Computed values

crystal  space group  theory  result
IrSbS  Pca2<sub>1</sub>  r2SCAN  elastic stiffness constant C<sub>11</sub> 317 GPa; elastic stiffness constant C<sub>12</sub> 70.2 GPa; elastic stiffness constant C<sub>13</sub> 69.5 GPa; elastic stiffness constant C<sub>22</sub> 329 GPa; elastic stiffness constant C<sub>23</sub> 70.1 GPa; elastic stiffness constant C<sub>33</sub> 313 GPa
Mn2TaGa  Fm-3m  r2SCAN  density of states at the Fermi level 0.68 per eV per atom
La<sub>3</sub>NpO<sub>8</sub>  Cmcm  r2SCAN + spin-orbit coupling  SOC-corrected r2SCAN band gap 0.96 eV
Y<sub>6</sub>FeBi<sub>2</sub>  P-62m  r2SCAN+rVV10  J<sub>s</sub> 0.021 T; spin polarization at the Fermi level -3 %
Sr<sub>2</sub>NiPt  Amm2  r2SCAN  unscreened Drude plasma frequency ħω_p 2.74 eV; minimum unscreened plasma energy over polarizations 2.07 eV; lowest bulk plasmon energy 7.41 eV; solar absorptivity of the opaque material 53 %; luminous transmittance T<sub>lum</sub> for a 10 nm thin film 37 %; hyperbolic bandwidth 0.00 eV
C10H6O6  C2/c  r2SCAN+rVV10  energy above the hull (EAH) 250 meV atom⁻¹; cohesion energy 5.39 eV per atom; density 1.74 g/cm^3
Zr<sub>2</sub>Co<sub>2</sub>Zn  Immm  r2SCAN  elastic stiffness constant C<sub>44</sub> 28.4 GPa; elastic stiffness constant C<sub>55</sub> 54.2 GPa; elastic stiffness constant C<sub>66</sub> 56.0 GPa
LaY2Co2  C2/c  r2SCAN  K<sub>0</sub> 41 GPa